Computed values

* SiO2(101) (α-cristobalite, 4.9 single silanols/nm²), loss peak (mostly the O-H stretch of OH bonded to Hf; the higher in wavenumber of 2 such) in the infrared difference spectrum (after less before, reacting groups only, field normal to the surface, 20 cm-1 line width) of the step Hf-O-H* + SiH(NMe2)3 → Hf-O-SiH(NMe2)2* + HNMe2 (earlier: HfCl4 binds at O-H and loses Cl as HCl, then H2O replaces the grafted group's Cl with OH, releasing HCl (three times)), 1.6 nm² per periodic cell: r²SCAN+rVV10 (remark: such values missed their lab check in r2SCAN+rVV10; the product may have lower forms) harmonic frequency 3928 cm^-1
* β-Si3N4(0001) functionalized with NH2 at 6.0/nm² and NH at 6.0/nm², band of the antisymmetric N-H stretch of NH2 bonded to Hf (3 modes per cell) at the reacting site before the step N-H* + N-Hf(NH2)3* → (N)2Hf(NH2)2* + NH3 (earlier: HfCl4 binds at N-H and loses Cl as HCl, then NH3 replaces the grafted group's Cl with NH2, releasing HCl (three times)), 1.5 nm² per periodic cell: r²SCAN+rVV10 (remark: such values missed their lab check in r2SCAN+rVV10) ω_harm (intensity-weighted mean) 3561 cm^-1, anharmonic wavenumber ν̃_anh (Morse approximation) 3402 cm^-1, harmonic wavenumber after deuteration (H → D) 2621 cm^-1
* hydroxyl-covered monoclinic HfO2(001) with 7.6 bridged OH groups per nm², band of the rock of CH3 bonded to Si (the 3rd highest in wavenumber of 3 such; one mode per cell) at the reacting site after the step O-H* + SiMe3(NMe2) → O-SiMe3* + HNMe2, 1.1 nm² per periodic cell: DFT (PBEsol) (remark: such values missed their lab check in r2SCAN+rVV10; the product may have lower forms) harmonic frequency 642 cm^-1